{"compound": "Cs1 O7 P2 Sb1", "space_group": "P312", "method": "r2SCAN", "cell volume per atom [Å³ per atom]": 16.3}
{"compound": "Cs1 Cu2 F7", "space_group": "Pmc2_1", "method": "r2SCAN", "heat of formation [eV/atom]": -1.97}
{"compound": "Mn2 Na2 O1 S2", "space_group": "I4/mmm", "method": "r2SCAN", "maximum altermagnetic spin splitting [eV]": 1.35, "average altermagnetic spin splitting [eV]": 0.582, "energy of the lowest non-altermagnetic order relative to the lowest altermagnetic order [meV per magnetic atom]": 0.3}
{"compound": "Ba4 La1 Sb1 Te4", "space_group": "R3m", "method": "HSE06", "calculated band-gap energy [eV]": 1.45}
{"compound": "Ca2ZrTe4", "space_group": "Cmmm", "method": "r2SCAN", "heat of formation [eV/atom]": -1.51}
{"compound": "Au2 Br6 Cl1 Rb1", "space_group": "Cc", "system": "gap: HSE06, wavelength: 589, thickness: 500", "method": "r²SCAN+rVV10 with independent particles and HSE06's gap, at long wavelengths", "n(0) (IPA)": 2.38, "independent-particle birefringence Δn in the long-wavelength limit": 0.575}
{"compound": "Ba1 Br3 K1", "space_group": "R-3", "method": "r²SCAN+rVV10", "ρ_calc [g cm⁻³]": 3.35, "formation energy with respect to competing phases [meV atom⁻¹]": 85, "atomization energy per atom [eV/atom]": 3.76}
{"compound": "Cd1 Zn1 Zr1", "space_group": "P6_3/mmc", "method": "PBEsol", "ρ_calc [g cm⁻³]": 8.07, "density of states at the Fermi energy [per eV per atom]": 0.76}
{"compound": "Cr2 O6 Re1", "space_group": "P-31m", "method": "r2SCAN", "ρ_calc [g cm⁻³]": 7.25, "atomization energy per atom [eV/atom]": 5.59, "density of states at the Fermi energy [per eV per atom]": 0.23}
{"compound": "Au1 S2 Tl1", "space_group": "P2_1/c", "method": "r²SCAN+rVV10", "ρ_calc [g cm⁻³]": 7.91, "atomization energy per atom [eV/atom]": 3.30}
{"compound": "O2 Sc2 Se1", "space_group": "P6_3/mmc", "method": "r²SCAN+rVV10", "total magnetic moment per atom [μB per atom]": 0.00}
{"compound": "Na10Ba2O7", "space_group": "Cm", "method": "r2SCAN", "heat of formation [eV/atom]": -1.60}
{"compound": "NaBC5", "space_group": "Pm", "method": "r2SCAN", "heat of formation [eV/atom]": -0.09}
{"compound": "antiperovskite Mn3SnN", "space_group": "Pm-3m", "method": "r2SCAN", "shear modulus [GPa]": 59.7, "modulus of elasticity [GPa]": 147}
{"compound": "Bi2 Mo1", "space_group": "I4/mcm", "method": "r2SCAN", "heat of formation [eV/atom]": 0.43}
{"compound": "Cd3 Pt4 Tb1", "space_group": "I4/mmm", "method": "r2SCAN", "ρ_calc [g cm⁻³]": 14.79, "formation energy with respect to competing phases [meV atom⁻¹]": 93, "density of states at the Fermi energy [per eV per atom]": 0.36}